According to DFT (r2SCAN), an O atom (bonded to 2 Ga and 1 Zn; 3.85 Å from the defect) at an O vacancy holding one H (charge +1; as H on metal; the missing O was bonded to 3 Ga; nearest metals Ga at 1.8 Å, Ga at 1.8 Å, Ga at 3.3 Å, Ga at 3.4 Å and Ga at 3.4 Å) in amorphous oxide with a metal composition of In:Ga:Zn = 1:3:2 (remark: not checked against measurements; a learned potential made the glass; without the cell's charged background, about 0.2 eV higher per unit of positive charge; with the core hole its sign may differ) has an initial-state O 1s core-level binding energy shift relative to the O average in the defect-free film of 0.07 eV and an initial-state O 1s core-level binding energy shift relative to the same atom in the defect-free structure of -0.45 eV.